DFT results

Fe1 O4 Sr1 V1 (Cm) by r2SCAN meta-GGA -> magnetic moment per atom 0.00 Bohr magnetons per atom
rhombohedral LaFeO3 (R-3c), -4.5% biaxial strain in the (0001) plane by DFT (PBE) -> magnetic moment per atom 0.00 Bohr magnetons per atom; vs lab value: unstrained LaFeO3 (orthorhombic perovskite, Pnma): saturation moment per atom = 0.0088 μB (single crystal, in a saturating field, weak ferromagnetic moment of canted antiferromagnet, bulk)
MnCoOS (Cm), +1% uniaxial strain along [010] by DFT (PBE) -> magnetic moment per atom 0.00 Bohr magnetons per atom
Co4 Fe1 Pt3 (I4/mmm), +1% (001) biaxial strain by r2SCAN+rVV10 -> magnetic moment per atom 1.53 Bohr magnetons per atom